DFT results

formula  symmetry  theory  volume [Å³/atom]
SnSi₃C₄  P-43m  MACE-MPA-0+D3(BJ) (machine-learned potential)  11.5
Sn₂SiGeO₈  P1  SevenNet-0 (machine-learned potential)  18.8